bcc Fe in #229 was studied in vdW-DF-cx, where its total magnetic moment per atom equals 2.1 μB per atom. Experimentally, it has a saturation moment per atom of 2.18 μB (mean moment per iron atom).
LuCoC<sub>2</sub> in #38 was studied in LDA, where its total magnetic moment per atom equals 0.0 μB per atom.
Within PBE+D3, CsTi<sub>3</sub>Bi<sub>5</sub> in #191 is found to have a total magnetic moment per atom of 0.0 μB per atom.
Within GGA-PBEsol, GdRh<sub>2</sub>Si<sub>2</sub> in #139 (remark: in its own antiferromagnetic order) is found to have a total magnetic moment per atom of 0.0 μB per atom.